## zinc-blende BP in F-43m
optB88-vdW//rev-vdW-DF2 results
remark: not checked against measurements
enthalpy of formation at 298 K from α-boron and black phosphorus (harmonic approximation): -0.450 eV/atom